BaFe2Ge2 (space group I4/mmm, No. 139) | r²SCAN | D_calc: 6.04 g/cm3 | cohesive energy (E_coh): 4.06 eV per atom | Fermi-level density of states: 0.162 per eV per atom